Calculated properties

compound, space group, system, functional, remark, result
Be2GeSiAs4, #82, -, HSE06, -, E_f -0.27 eV per atom
Li10PbHg5Sn4Te20, #23, -, r2SCAN+rVV10, -, E_f -0.54 eV per atom
Zn3WN4, #31, neutral Vac_Zn, r2SCAN, unsure, net moment change per monovacancy (ΔM_vac) 0.00 μB
Ba2AsF, R-3m, -, HSE06+D3, -, net magnetization 0.00 μB per atom